Formula & Space group & System & Theory & Remark & Result \\
\hline
Al2 Ca1 Si2 & P-3m1 & Ga substituting for Si, 25% Ga & PW91 & - & DOS near E_F (about ±0.4 eV) 0.221 states/eV per atom \\
Al3 Co4 Fe1 & Im-3m & - & PBEsol & - & DOS near E_F (about ±0.4 eV) 0.510 states/eV per atom; spin polarization near the Fermi level 21.67 %; highest spin magnetic moment among all atomic sites 2.678 Bohr magnetons \\
Br1 Co2 P1 & P-6m2 & Fe substituting for Co, 25% Fe & PBE & - & DOS near E_F (about ±0.4 eV) 0.857 states/eV per atom; spin polarization near the Fermi level -24.83 %; highest spin magnetic moment among all atomic sites 2.082 Bohr magnetons \\
γ-platinum dibismuthide & - & In substituting for Bi (site 1 of 3), 1 in 18 & PBE & - & DOS near E_F (about ±0.4 eV) 0.437 states/eV per atom \\
SnPt3SSe7 & Pm & neutral Pt vacancy (next to 1 S and 5 Se), 24-atom cell & PBE+D3(BJ) & - & DOS near E_F (about ±0.4 eV) 0.361 states/eV per atom \\
Li15 Si4 & I-43d & As substituting for Si, 1 in 8 & WC & doubtful & DOS near E_F (about ±0.4 eV) 0.186 states/eV per atom \\
elemental chromium & Im-3m & - & PBE & doubtful & DOS near E_F (about ±0.4 eV) 0.756 states/eV per atom \\
MnP-type nickel monosilicide & - & As substituting for Si, 1 in 16 & LDA & - & DOS near E_F (about ±0.4 eV) 0.311 states/eV per atom \\